a-BN with sp² hybridization, reaction B-N + NH3 → B-NH2 + H-N of one molecule with one B-N bond, one representative bond, d(B–N) = 1.47 Å, forming ∠B–N–B = 110° and 122°, attacked B bound to 3 N, leaving N to 3 B by PBE0-D3(BJ) on r2SCAN+rVV10 geometries (remark: the glass is a bond-switching model) -> theoretical HOMO–LUMO gap at Γ of the initial molecule-free cell 4.21 eV, theoretical zone-centre energy gap of the cell before the neighbouring molecule reacts 4.12 eV
an O vacancy holding one H in amorphous InGaZnO4 of low density (4.75 g/cm³), charge 0, with H bonded to In at 1.84 Å, Zn at 1.85 Å, and 2.60 Å from the nearest O by r²SCAN (remark: a learned potential made the glass) -> net atomic charge of H from Bader analysis -0.44 e